First-principles data

Q: What does r2SCAN+rVV10 give for the reaction Si-O + NH3 → Si-NH2 + H-O of one molecule with one Si-O bond in glassy phosphosilicate network of composition Si32P4O74 with 0.125 P atoms per Si (one representative site, d(Si–O) = 1.61 Å, ∠Si–O–Si = 156°, attacked Si bound to 4 O, leaving O to 2 Si) (remark: this method missed its lab check on reaction energies; the glass is a bond-switching model; other bonds change too; the attacked bond doesn't fully break)?
A: The ΔG_r (T = 25 °C, p_i = 1 bar for every gas) is 1.38 eV, the ΔG_r (T = 400 °C, p_i = 1 bar for every gas) is 2.06 eV and the ΔG_r (T = 900 °C, p_i = 1 bar for every gas) is 2.92 eV.

Q: What does r2SCAN+rVV10 give for one NH3 molecule in amorphous hydrogenated silicon nitride (SiN:H) with 20 atomic percent hydrogen (simulation cell Si44N62H26) (saddle point at a single cell's diffusion bottleneck, in an Si8N8 ring, centered 1.26 Å from the closest atom of the guest-free glass, closest contact d(H–N) = 1.48 Å) (remark: the glass is a bond-switching model; for the intact gas, which may also react with the glass)?
A: The 7th highest harmonic eigenfrequency of the guest with the glass immobilised is 880 cm⁻¹, the 8th highest harmonic eigenfrequency of the guest with the glass immobilised is 770 cm⁻¹, the 9th highest harmonic eigenfrequency of the guest with the glass immobilised is 570 cm⁻¹, the 10th highest harmonic eigenfrequency of the guest with the glass immobilised is 480 cm⁻¹ and the 11th highest harmonic eigenfrequency of the guest with the glass immobilised is 380 cm⁻¹.

Q: What does HSE06 ΔSCF on r2SCAN+rVV10 geometries give for an N atom (in C6H18HfN3; bonded to 2 C and Hf; N-C 1.45 Å, N-Hf 2.07 Å) of the adsorbed product of the step N-H* + Hf(NMe2)4 → N-Hf(NMe2)3* + HNMe2 on a-Si3N4 with 4.3 NH2/nm² and 4.3 NH/nm² (0.86 nm⁻² coverage) (remark: its lab check passed, but had no case like this; one small patch, and a learned potential made the glass; the surface is metastable, as it has a lower form; the product may have lower forms)?
A: The N 1s binding energy (referenced to the vacuum level of the adsorbate-free surface, calibrated to one measured line) is 401.89 eV and the N 1s BE shift from the substrate signal is 0.82 eV.

Task: estimate the HSE06 on r2SCAN geometries result for the 14 Zn atoms in amorphous In-Ga-Zn oxide (In:Ga:Zn = 2:2:1) (defect-free, quenched sample 6) (remark: such values missed their lab check; a learned potential made the glass).
Answer: site-averaged absolute value of C_Q for ⁶⁷Zn (all Zn sites) 21.0 MHz, ⟨abs(C_Q)⟩ of ⁶⁷Zn over the 8 sites with 4 Zn–O bonds each 20.5 MHz and ⟨abs(C_Q)⟩ of ⁶⁷Zn over the 5 sites with 5 Zn–O bonds each 22.8 MHz

Q: What does r2SCAN-D4//ωB97X-D3(BJ) give for gaseous RhF2(NH2) (name: amidodifluororhodium) (remark: a ground state's spin is unsure)?
A: The singlet energy relative to the triplet (without ZPE) is 0.09 eV.

Task: estimate the scalar-relativistic PBE0 result for an isolated pair of neutral K and Ni atoms (lowest electronic state found, head-on collision, by centre-of-mass energy) (remark: not checked against measurements).
Answer: r_min at 1 eV 1.831 angstrom, r_min at 3 eV 1.609 angstrom, r_min at 10 eV 1.378 angstrom, r_min at 30 eV 1.160 angstrom, r_min at 100 eV 0.904 angstrom and r_min at 300 eV 0.696 angstrom

Task: estimate the CCSD(T) with measured sublimation enthalpies result for the reaction MoCl5(g) + 5/6 (CH3)2NNH2(g) → Mo(s) + 5/3 HCN(g) + 5 HCl(g).
Answer: reaction enthalpy ΔH at T = 298 K 0.55 eV

Q: What does HISS give for a Mo_i center in monoclinic hafnium(IV) oxide (space group P21/c) (total magnetization (μB): 1 for q = -1, 0 for q = -2) (remark: the host also self-traps holes; such values missed their lab check)?
A: The E_em for hole capture at q = -2 (vertical, if radiative) is 5.15 eV.

Task: estimate the r2SCAN-D4//ωB97X-D3(BJ) result for the gas-phase DEA reaction MoF5(SH) + e⁻ → MoF4(SH) + F⁻ (remark: not checked against measurements).
Answer: thermochemical threshold at 0 K 0.17 eV

Q: What does DFT (r2SCAN) give for Ag on Al's site next to a vacancy of Al in Al (space group Fm-3m) (in the lowest form on its migration path) (remark: the same calculation in PBEsol missed its lab check)?
A: The minimum principal component of the elastic dipole tensor (positive = expansive) is -2.0 eV, the median of the three elastic dipole tensor eigenvalues (positive when the crystal tends to expand) is -1.6 eV and the P_1 (elastic dipole principal values ordered P_1 ≥ P_2 ≥ P_3, positive for dilatation of the crystal) is -1.4 eV.

Q: What does hybrid DFT (HSE06) give for tetragonal ZrO2 in P42/nmc with La at 3.12% and Ga at 3.12% of the cation sites and O vacancies at 1.56% of the O sites for charge neutrality (fully relaxed Zr30LaGaO63 supercell, one special quasi-random structure) (remark: the same calculation in r2SCAN+rVV10 missed its lab check; the tetragonal cell is distorted, and is tetragonal only on average)?
A: The mean strain-clamped static permittivity, electronic plus ionic is 41.5, the smallest principal component of the clamped static dielectric tensor is 20.2, the intermediate principal static dielectric constant at constant strain is 45.4 and the largest principal low-frequency dielectric constant, clamped (fixed strain) is 59.0.

Task: estimate the r2SCAN+rVV10 result for one NO molecule in amorphous Si4O5N2 (at one cell's lowest site, centred 2.6 Å from the nearest atom of the undisturbed glass, closest contact N to O 2.75 Å, at rest) (remark: a learned potential made the glass; the search can miss sites where the gas takes an electron or reacts).
Answer: total Bader charge of the molecule -0.02 e, molecular spin population as a fraction of that of the isolated molecule 0.95, guest molecule bond length 1.161 angstrom, maximum displacement magnitude among the glass matrix atoms 0.11 angstrom and glass-network distortion energy ΔE_dist 0.04 eV

Q: What does RPBE ΔSCF on r2SCAN+rVV10 geometries give for an F atom (bonded to Mo, and to Ru of the surface; F-Mo 1.98 Å, F-surface Ru 2.15 Å; one of 3 alike) of intact adsorbed MoF6 on bare Ru(0001) (coverage 0.99 per nm²) (remark: not checked against measurements; at best metastable, as a reacted form is lower)?
A: The BE(F 1s) + Φ(adsorbate-free surface) − BE(F 1s, F bonded to Mo in MoF6 gas) is -4.07 eV.

Q: What does ωB97M-V//ωB97X-D3(BJ) give for YH⁺ → H⁺ + Y (gas phase) (remark: not checked against measurements; an atom's spin-orbit lowering may be too small)?
A: The dissociation energy at 0 K is 9.90 eV.

Q: What does HSE06-D3(BJ)//r2SCAN+rVV10 give for the reaction SiHCl3(g) → SiHCl2* + Cl* (dissociative adsorption; the two halves go to the two atoms of one dimer) at whichever two nearby dimer atoms give the lowest path (bare Ge and bare Ge) on biaxially strained (−3.0%) clean Ge(001)-(2×1) (surface cell area 2.41 nm²) (remark: r2SCAN+rVV10 missed its lab check on barriers)?
A: The forward reaction barrier from the adsorbed state is 0.40 eV, the apparent activation energy (TS relative to the separated reactants) is -0.15 eV, the reverse reaction barrier is 1.70 eV and the energetic span of the reaction path (largest rise from any state to a later one) is 0.40 eV.

Q: What does LAK on r2SCAN geometries give for an In atom (bonded to 5 O and 1 H; to 6 O without the defect; 1.88 Å from the defect) at interstitial H (charge -1; as H on metal; nearest metals Ga at 1.7 Å, In at 1.9 Å, Zn at 2.7 Å, In at 3.1 Å and Zn at 3.2 Å) in amorphous mixed oxide of indium, gallium and zinc in the atomic proportions 1:1:2 (remark: such values missed their lab check, which had only other elements; a learned potential made the glass; usually not the lowest form at this charge)?
A: The ¹¹⁵In nuclear quadrupole coupling constant (C_Q) is -214 MHz.

Task: estimate the DFT (r2SCAN) result for nitrogen substituting for oxygen in amorphous InGaZnO4 with a low density of 5.53 g/cm³ (charge -1, as a nitride ion, with N bonded to Ga at 1.84 Å, Zn at 1.85 Å, Zn at 1.89 Å) (remark: a learned potential made the glass; in a larger cell the conduction band may take its electrons).
Answer: maximum harmonic wavenumber ν̃_max of the defect atoms, host held fixed 714 cm⁻¹ and net Bader charge of that nitrogen atom -1.51 e

Task: estimate the r2SCAN+rVV10//rev-vdW-DF2 result for an adlayer of Cp on Si-terminated CoSi2(111) (1.12 nm² cell) (remark: not checked against measurements).
Answer: integral formation energy per adsorbate at 0.9 nm⁻², CH4(g)/H2(g) references 5.89 eV, integral formation energy per adsorbate at 1.8 nm⁻², CH4(g)/H2(g) references 6.01 eV and integral formation energy per adsorbate at 2.7 nm⁻², CH4(g)/H2(g) references 6.11 eV

Q: What does scalar-relativistic ωB97M-V give for the As–Zr pair (neutral atoms, isolated) (lowest electronic state found, relative to the separated-atom limit) (remark: not checked against measurements)?
A: The E_int at R = 2.2 Å is -2.734 eV.

Q: What does PBE0-D3(BJ) give for gaseous HfCl4(py) (py: pyridine)?
A: The shortest Hf-Cl bond length (center to ligand) is 2.336 angstrom, the longest Hf-Cl bond length, centre to ligand is 2.346 angstrom, the Hf-L bond length (L bound through N) is 2.424 angstrom, the q(Hf) of the central atom, IAO is 1.23 e and the QTAIM charge on the central Hf is 2.48 e.

Task: estimate the ωB97M-V//ωB97X-D3(BJ) result for ion-pair production in the gas phase (e + W(CO)4(PH3) → PH3⁺ + W(CO)4⁻ + e) (remark: not checked against measurements).
Answer: thermochemical threshold at 0 K 9.55 eV

Q: What does DFT (LDA) give for Zn-Hf co-doped wurtzite Al0.75Sc0.25N with 8.33% Zn and 8.33% Hf on the cation sites (σ = 0, monodomain, single SQS configuration, Al28Sc12Hf4Zn4N48) (remark: not checked against measurements)?
A: The piezoelectric stress coefficient e33 is 2.94 C/m², the piezoelectric stress coefficient e31 is -0.79 C/m², the piezoelectric stress coefficient e15 is -0.29 C/m² and the piezoelectric stress constant e31,f of a clamped thin film is -3.02 C/m².

Q: What does hybrid DFT (HSE06) give for a C_O center in monoclinic zirconium(IV) oxide (charge +3, spin 1/2, on the O site with 3 Zr at a mean 2.09 Å, about C1 symmetry, nucleus: Zr with 6 O at 2.06 to 2.21 Å and 1 C at 2.33 Å, 2.33 Å from the atom with the most spin) (remark: the isotropic part is numerically unsure by about 3 MHz; the isotropic part lacks core polarization)?
A: The isotropic component of the ⁹¹Zr hyperfine tensor is -1.31 MHz.

Task: estimate the ωB97M-V//r2SCAN+rVV10 result for GeEt4 adsorbed on hydroxylated α-Al2O3(0001), with 15.3 bridging OH per nm² (0.73 intact molecules per nm²) (remark: not checked against measurements).
Answer: adsorption energy E_ads (negative = exothermic) -0.81 eV

Q: What does DFT (r2SCAN) give for an In atom (bonded to 5 O; 3.91 Å from the defect) at interstitial H (charge -1; as H on metal; nearest metals Zn at 1.7 Å, Zn at 1.7 Å, In at 2.7 Å, In at 3.0 Å and Zn at 3.0 Å) in amorphous In-Zn-O with In:Zn = 1:5 (remark: not checked against measurements; a learned potential made the glass; usually not the lowest form at this charge; without the cell's charged background, about 0.2 eV higher per unit of positive charge; with the core hole its sign may differ)?
A: The initial-state contribution to the In 1s binding energy shift from the average over In atoms in the defect-free film is -0.08 eV and the defect-induced initial-state shift in the In 1s binding energy of the same atom is 0.08 eV.

Q: What does RPBE give for interstitial B at the Σ5 (210)[001] symmetric tilt grain boundary in L12 Al3Sc (0.89 solute atoms per nm²) (remark: not checked against measurements)?
A: The minimum E_seg with respect to an equivalent bulk Al3Sc site (negative if bound) is -0.71 eV.

Q: What does r2SCAN + a Boltzmann size-effect model give for D022 titanium trialuminide (J ⟂ [100] within the (001) surface plane, single crystal, diffuse surfaces with p = 0, Strukturbericht D0_22) (remark: not checked against measurements; its bulk resistivity comes from a calculation that missed its lab check)?
A: The thin-film resistivity at 295 K and 5 nm thickness is 19.8 micro-ohm cm, the thin-film resistivity at 295 K and 10 nm thickness is 14.8 micro-ohm cm and the thin-film resistivity at 295 K and 20 nm thickness is 11.9 micro-ohm cm.

Task: estimate the RPBE on r2SCAN+rVV10 geometries result for one Li atom adsorbed on a freestanding 1H-MoS2 monolayer bearing one upper-surface V_S, at 2% biaxial tension (remark: the same calculation in r2SCAN+rVV10 missed its lab check).
Answer: maximum binding energy over all sites, relative to the free atom (positive = bound) 2.39 eV, saddle-point energy for permeation relative to the free atom 1.97 eV, energy of the lowest-energy site referenced to the adatom on the pristine sheet -0.67 eV and transition-state energy for passing through the sheet, relative to an adatom on the pristine sheet 3.69 eV

Q: What does DFT-PBEsol give for perovskite SrTiO3:Ba (4 Ba_Sr per 8 f.u.) (one quasi-random cell, (001) film at -1% biaxial strain, space group P42mc, pseudocubic axes a ≤ b) (remark: not checked against measurements; for one orientation of the dopants; the cell is polar, so this may be a frozen ferroelectric's response; omits the quantum motion that keeps real SrTiO3 non-polar; includes local shifts around the defects)?
A: The ionic polarization P_ion (nominal charges) is 20.6 μC/cm2.

Q: What does rev-vdW-DF2 give for substitutional Si at a site 3.7 Å below the Cu(110) surface (remark: this method missed its lab check on pure metals)?
A: The Si_Cu defect formation energy with chemical potentials from solid Si and solid Cu is -0.20 eV.

Q: What does r2SCAN ΔSCF give for the Se_Si–Sn_Si center in elemental silicon (Si) (charge +2, atom: Se with 3 Si at 2.48 Å and 1 Sn at 2.74 Å, part of the defect) (remark: such values missed their lab check, which had only other elements; one k-point can split like atoms by about 0.3 eV)?
A: The initial-state contribution to the Se 3d core-level shift relative to substitutional Se on the Si site in charge state 0 is 1.04 eV.

Q: What does scalar-relativistic ωB97M-V give for the He–Cs pair (neutral atoms, isolated) (lowest electronic state found, relative to the separated-atom limit) (remark: not checked against measurements)?
A: The E_int at R = 0.8 Å is 71.01 eV, the E_int at R = 0.9 Å is 47.79 eV, the E_int at R = 1 Å is 33.32 eV, the E_int at R = 1.1 Å is 23.92 eV, the E_int at R = 1.2 Å is 17.50 eV and the E_int at R = 1.3 Å is 12.91 eV.